First-principles data

Formula  Symmetry  System  Method  Remark  Result
octafluorocyclobutane adsorbed on chlorinated rutile TiO2(110), with 2.6 terminal Cl and 2.6 bridging Cl per nm²  -  coverage 0.87 × 10¹⁴ cm⁻², molecular state  RPBE-D3//r²SCAN+rVV10  not checked against measurements; depends on the slab's thickness  E$_{ad}$ (negative values indicate attraction to the surface) -0.23 eV
amorphous gallium-zinc oxide (1:5 Ga:Zn)  -  Ga atom (bonded to 5 O; 2.75 Å from the defect) at an O vacancy holding two H (charge +2; as one H on metal and a hydroxyl; the missing O was bonded to 4 Zn; nearest metals Zn at 1.9 Å, Zn at 2.0 Å, Zn at 2.4 Å, Zn at 2.7 Å and Zn at 3.5 Å)  DFT-r2SCAN  not checked against measurements; a learned potential made the glass; without the cell's charged background, about 0.2 eV higher per unit of positive charge; with the core hole its sign may differ  initial-state Ga 1s core-level binding energy shift relative to the Ga average in the defect-free film 0.22 eV; change in the atom's initial-state Ga 1s binding energy on introducing the defect 0.00 eV
amorphous Ga-Zn oxide (Ga:Zn = 5:1)  -  Ga atom (bonded to 4 O; to 5 O without the defect; 3.30 Å from the defect) at an O vacancy holding one H (charge -1; as H on metal; the missing O was bonded to 2 Ga and 2 Zn; nearest metals Zn at 1.6 Å, Ga at 1.8 Å, Ga at 2.1 Å, Zn at 2.2 Å and Ga at 3.2 Å)  DFT-r2SCAN  such values missed their lab check; a learned potential made the glass; metals trap two of the electrons  nuclear quadrupole coupling constant C_Q of ⁷¹Ga -21.1 MHz; η (EFG) 0.80
gas-phase formation of SiH$_3$OOH and HN(CH$_3$)$_2$ from SiH$_3$N(CH$_3$)$_2$ and H$_2$O$_2$ by protonolysis  -  -  ωB97M-V//ωB97X-D3(BJ)  -  enthalpy change from reactants to products at 298 K -31.0 kJ mol⁻¹; Gibbs free energy of the products relative to the reactants at 100 °C and 1 bar -32.7 kJ mol⁻¹; Gibbs free energy of the products relative to the reactants at 200 °C and 1 bar -33.2 kJ mol⁻¹; Gibbs free energy of the products relative to the reactants at 300 °C and 1 bar -33.8 kJ mol⁻¹; Gibbs free energy of the products relative to the reactants at 400 °C and 1 bar -34.4 kJ mol⁻¹
amorphous In-Ga oxide (In:Ga = 1:2)  -  Ga atom (bonded to 5 O; 3.22 Å from the defect) at an O vacancy holding one H (charge -1; as H on metal; the missing O was bonded to 1 In and 2 Ga; nearest metals Ga at 1.7 Å, Ga at 1.9 Å, In at 2.2 Å, In at 3.2 Å and Ga at 3.5 Å)  HSE06 on r²SCAN geometries  such values missed their lab check; a learned potential made the glass; the structure isn't a minimum in HSE06; metals trap two of the electrons, and in HSE06 such forms are almost never as stable as charge +1  nuclear quadrupole coupling constant C_Q of ⁷¹Ga 17.8 MHz
bare RuAl(110)  -  ordered monolayer of the sulfonic acid C4H10O3S (R-SO3H → RSO3* + ½ H2, R = butyl)  r²SCAN+rVV10 on rev-vdW-DF2 geometries  not checked against measurements; r2SCAN+rVV10's magnetism here may be an artefact; a small difference, which magnifies errors  differential reaction energy per molecule from 3.19 to 3.99 molecules/nm² (negative = favorable) -1.7 eV
amorphous gallium-zinc oxide (1:2 Ga:Zn)  -  O atom (neighbours Ga at 1.83 Å (which has 4 O), Ga at 1.87 Å (4 O), Zn at 2.03 Å (4 O)), quenched sample no. 6, free of defects, convolved with a 1 eV broadening function, energies calibrated on the observed peak of ZnO  LAK with a full core hole on r²SCAN geometries  such values missed their lab check; a learned potential made the glass  photon energy at which the O K-edge absorption cross section first reaches 0.25 Mb 532.51 eV; O K-edge absorption centroid position in the 528–548 eV window 538.38 eV; energy of the 1st of 2 peaks in the oxygen K-edge X-ray absorption spectrum 534.8 eV; absorption peak position E$_{peak}$ at the O K edge (peak 2 of 2) 544.1 eV
GaAs (gallium arsenide)  -  V$_{\mathrm{As}}$-Be$_{\mathrm{Ga}}$ associate, charge -1, spin 1/2, about Cs symmetry, nucleus: Ga with 3 As at 2.51 to 2.64 Å and 1 Ga at 2.85 Å, 3.55 Å from the atom with the most spin, mean of 2 alike  PBEsol on HSE06 geometries  this charge is never the stable one; the isotropic part lacks core polarization  Fermi contact term for ⁶⁹Ga 206 MHz; Ga-69 dipolar hyperfine constant A$_{dip}$ (A∥ = A$_{iso}$ + 2A_dip) 6.23 MHz
monoclinic hafnium oxide  -  Cu$_{\mathrm{i}}$-Sr$_{\mathrm{Hf}}$ associate, charge +2, spin 1/2, about C1 symmetry, nucleus: Hf with 7 O at 2.01 to 2.45 Å, 2.04 Å from the atom with the most spin  DFT-HSE06  -  local spin population from Voronoi analysis -0.015 electrons; integrated s spin density inside the atomic PAW sphere -0.001 electrons; integrated p spin density inside the atomic PAW sphere -0.001 electrons; N$_d$↑ − N$_d$↓ in the atom's PAW sphere -0.014 electrons
outward F diffusion at PtSi(011) (Si-terminated)  -  axis setting b < a < c, 1.3 F atoms nm⁻², from the most stable site in the 2.37–4.73 Å depth window to that in the 0–2.37 Å window  BEEF-vdW + harmonic transition-state theory on rescaled rev-vdW-DF2 geometries and vibrations  not checked against measurements  log₁₀ rate constant (s⁻¹) at 200 °C 0.8; log₁₀ rate constant (s⁻¹) at 300 °C 2.9; log₁₀ rate constant (s⁻¹) at 400 °C 4.4
polar orthorhombic HfO$_2$ (space group 29) with cation-site Gd at 6.25% and compensating O vacancies on 1.56% of the O sublattice  -  (111) film, biaxial strain ε = -1%, one Hf$_{30}$Gd$_2$O$_{63}$ quasirandom cell, lowest-lying unconstrained +P to −P path found, 32 f.u.  r²SCAN+rVV10  not checked against measurements  polarization switching barrier 42.3 meV per formula unit
one F atom replacing one O atom in amorphous In-Ga-Zn oxide (In:Ga:Zn atomic ratio 3:1:1)  -  on the site of a host O formerly bound to In (2.10 Å), In (2.18 Å), In (2.23 Å) and In (2.40 Å)  DFT-r2SCAN  a learned potential made the glass; not checked against measurements; one site in one model; includes a lasting rearrangement of the glass  Fermi level, counted upwards from the conduction band minimum, at which the ion takes two electrons and parts into a neutral O vacancy and a distant ion (charge +1) 1.21 eV
silicon-rich hydrogenated amorphous silicon nitride (SiN:H) with 13% H (modelled as Si52N56H16)  -  reaction Si-Si + H2 → Si-H + H-Si of one molecule with one Si-Si bond, at one 2.6 Å bond picked for a low transition state, with the attacked Si bonded to 2 N and 2 Si, and the leaving Si to 1 N and 3 Si at angles of 109°, 112° and 126° to the bond  r²SCAN+rVV10  the glass is a bond-switching model; other bonds change too  ZPE correction to the barrier measured from the separated reactants (free gas and empty glass) 0.10 eV
c-boron arsenide  -  point defect Bi$_{\mathrm{B}}$, lowest-energy structure taken separately for each charge  DD-r²SCAN  not checked against measurements  relaxation volume ΔV$_{rel}$ of the 0 charge state 28.6 Å³; rate of change of formation energy with (001) in-plane biaxial tensile strain at charge 0 -398 meV/%; dE_f/dε for uniaxial stress ∥ [110] (ε > 0 in tension, q = 0, min. over orientations) -220 meV/%; highest slope of formation energy vs. tensile strain among defect orientations, uniaxial stress along [110], charge 0 -171 meV/%
amorphous indium-zinc oxide (1:1 In:Zn)  -  O atom (bonded to 1 In and 2 Zn; 2.52 Å from the defect) at an O vacancy with one H 2.0 Å away (charge -1; as H on metal; the missing O was bonded to 1 In and 3 Zn; the metals nearest to the vacant site are In at 1.6 Å, Zn at 1.9 Å, Zn at 2.1 Å, Zn at 2.6 Å and Zn at 3.3 Å)  DFT-r2SCAN  not checked against measurements; a learned potential made the glass; it may ionize in a larger cell; metals trap two of the electrons, and in HSE06 such forms are almost never as stable as charge +1; without the cell's charged background, about 0.2 eV higher per unit of positive charge; with the core hole its sign may differ  initial-state O 1s core-level binding energy shift relative to the O average in the defect-free film -0.40 eV; change in the atom's initial-state O 1s binding energy on introducing the defect -0.36 eV
gas-phase protolysis MoHCp(CO)3 + HCl → MoHCl(CO)3 + CpH  -  -  PBE0-D3(BJ)//ωB97X-D3(BJ)  the same calculation in ωB97M-V missed its lab check on transition metals' reaction enthalpies  enthalpy change from reactants to products at 298 K 129.8 kJ mol⁻¹
sapphire (alumina)  -  Hf$_{\mathrm{Al}}$-C$_{\mathrm{O}}$ associate, charge 0, spin 1/2, about C1 symmetry, nucleus: O with 4 Al at 1.87 to 1.94 Å, 2.83 Å from the atom with the most spin  PBEsol on HSE06 geometries  -  ¹⁷O isotropic hyperfine coupling constant -3.90 MHz; axial component of the ¹⁷O hyperfine tensor, (A∥ − A$_{iso}$)/2 -2.09 MHz; local spin population from Voronoi analysis 0.012 electrons
Si (silicon)  -  V$_{\mathrm{Si}}$-Bi$_{\mathrm{Si}}$ associate, charge -1, spin 1, about C3v symmetry, nucleus: Si with 3 Si at 2.34 to 2.36 Å, with the most spin, mean of 3 alike  DFT-HSE06  the isotropic part lacks core polarization  smallest-magnitude principal value of the ²⁹Si hyperfine tensor -149 MHz; intermediate-magnitude principal value of the ²⁹Si hyperfine tensor -149 MHz; ²⁹Si principal hyperfine coupling constant of largest magnitude -205 MHz
non-crystalline In–Ga–Zn oxide with [In]:[Ga]:[Zn] = 1:3:2  -  O atom (bonded to 2 Ga and 2 Zn at 1.83 to 2.11 Å), pristine structure from quench run 6  DFT-r2SCAN  such values missed their lab check; a learned potential made the glass  C_Q(¹⁷O) 4.08 MHz; η (EFG) 0.81
O$_2$ adsorbed on TiN(111) terminated by a complete F layer on the sites of the next N layer  -  coverage 1.08 × 10¹⁴ cm⁻², molecular state  RPBE  not checked against measurements; an idealized termination; a bond of the surface opens  E$_{ad}$ (negative values indicate attraction to the surface) -1.14 eV
α-AlF3(01-12) with one added AlF3 unit  -  reaction Al(acnac)* + F* + Hacnac(g) → Al(acnac)2* + HF(g) (acnac = 4-iminopent-2-en-2-olate) at the added Al atom (originally bonded to 5 F), 1.92 nm² cell  HSE06-D3(BJ)//r²SCAN+rVV10  not checked against measurements; a state may be metastable  ligand-uptake reaction energy -0.61 eV
gaseous SeCl(OSiMe3)  -  name: chloro(trimethylsiloxo)selenium  r²SCAN-D4//ωB97X-D3(BJ)  not checked against measurements  vertical IE 8.37 eV; adiabatic ionisation energy 7.96 eV; vertical electron affinity (VEA) 0.25 eV; adiabatic electron affinity EA_ad 1.97 eV; VDE (anion) 3.26 eV
reaction HI* → H* + I* on Ru(0001) precovered with 1.3 cod per nm²  -  1.59 nm² cell, cod: 1,5-cyclooctadiene  r²SCAN+rVV10//rev-vdW-DF2  the same calculation in rev-vdW-DF2 missed its lab check on clean surfaces' barriers; any barrier to entering the layer is left out; the saddle is mainly another motion than the bond's breaking  transition-state energy relative to the gas-phase reactant -0.65 eV
Cl on O's site in amorphous In-Zn oxide (In:Zn = 1:2)  -  at an O site originally bonded to Zn at 1.95 Å, Zn at 2.03 Å, In at 2.12 Å, In at 2.51 Å  HSE06 (relaxed in HSE06)  a learned potential made the glass; not checked against measurements; one site in one model  Fermi level, counted upwards from the conduction band minimum, at which the ion takes two electrons and parts into a neutral O vacancy and a distant ion (charge +1) 0.80 eV
α-cristobalite SiO2(101) with 4.9 F per nm²  -  ligand transfer F* + Al(C2H5)3 → C2H5* + AlF(C2H5)2, which hands C2H5 to a top Si atom (originally bonded to 3 O and 1 F), 1.63 nm² cell  r²SCAN+rVV10  -  bond distance of the new C–Si bond in the final state 1.83 Å
InP (indium phosphide)  -  point defect Au$_{\mathrm{In}}$, lowest-energy structure taken separately for each charge  DFT-r2SCAN  the spin is unsure  relaxation volume ΔV$_{rel}$ of the 0 charge state -8.5 Å³; (dE_f/dε_∥)_min over orientations, (001) biaxial strain, tension positive, q = 0 -1 meV/%; (dE_f/dε_∥)_max over orientations, (001) biaxial strain, tension positive, q = 0 50 meV/%; dE_f/dε for uniaxial stress ∥ [110] (ε > 0 in tension, q = 0, min. over orientations) -32 meV/%; highest slope of formation energy vs. tensile strain among defect orientations, uniaxial stress along [110], charge 0 31 meV/%
unsupported 6-cation-layer ZrO$_2$ (001) slab cleaved from the antipolar Pbca phase  -  indexed on a 10.1 × 5.3 × 5.1 Å cell, clean surfaces, 1 Si substituting for Zr per 53 Å² cell, dopants in the surface cation layer  PBEsol on r²SCAN+rVV10 geometries  not checked against measurements  energy to dissolve Si, consuming low cristobalite and producing monoclinic ZrO$_2$ -0.329 eV per Si; change in E$_{vac}$(dopant side) − E$_{vac}$(far side) due to doping 0.28 eV
SiH$_3$(CH$_3$) + H$_2$O → SiH$_2$(OH)(CH$_3$) + H$_2$ (in water)  -  un-ionized molecules at 1 M in pure water, without explicit solvation  DLPNO-CCSD(T)/CBS//B3LYP-D4 plus ωB97M-V/SMD solvation  checked against only a few measurements  ΔG of reaction (25 °C) -64.5 kJ mol⁻¹
bare Mo(110) surface  -  gain peak (mostly the symmetric C-H stretch of CH3 bonded to Al) in the infrared difference spectrum (after less before, reacting groups only, field normal to the surface, 20 cm-1 line width) of the step AlMe3 → AlMe2* + Me*, 1.1 nm² per periodic cell  r²SCAN+rVV10  such values missed their lab check in r2SCAN+rVV10; the product may have lower forms  harmonic frequency ω 2999 cm^-1
BN  F-43m  Cu on B's site, charge 0, spin 1, about C2v symmetry, nucleus: N with 4 B at 1.55 to 1.57 Å, 4.02 Å from the atom with the most spin, mean of 4 alike  DFT-HSE06  -  a$_{iso}$(¹⁴N) 2.27 MHz; nitrogen-14 anisotropic hyperfine parameter (A∥ − a)/2 0.79 MHz; ¹⁴N NQCC -0.15 MHz; quadrupole asymmetry parameter 0.64; local spin population from Voronoi analysis 0.023 electrons; integrated s spin density inside the atomic PAW sphere 0.002 electrons
gas-phase formation of BBr$_2$N(CH$_3$)$_2$ and HBr from BBr$_3$ and HN(CH$_3$)$_2$ by protonolysis  -  -  PBE0-D3(BJ)//ωB97X-D3(BJ)  the same calculation in ωB97M-V missed its lab check on activation energies  Δ‡H at 298 K (singlet PES, referenced to separated reactants) -34.2 kJ mol⁻¹
Ge dangling bond backed by Si_2Ge, with added O, in the interface region of SiO$_2$ on a strain-relaxed Si$_{0.5}$Ge$_{0.5}$(001) substrate  -  0.9 Å from interface 1 on the Si$_{0.5}$Ge$_{0.5}$ side  DFT-r2SCAN  one site in one model; a lower structure may be missing; the passivant also bonds to other atoms; its rebonding leaves an atom further out short of a bond; the same calculation in HSE06 missed its lab check  thermodynamic charge transition level ε(0/-1) referenced to the Si$_{0.5}$Ge$_{0.5}$ valence band maximum 0.55 eV